Simulation summary

Compound; Functional; Remark; Adsorption energy from the free atom, in one structure with a surface group's bond to H opened [eV]
single Ni adatom on Si(100)-(2×1), with one OH and one H on each dimer, and every OH on the same side of the row; r²SCAN+rVV10; this method missed its lab check on metal adatoms; -2.308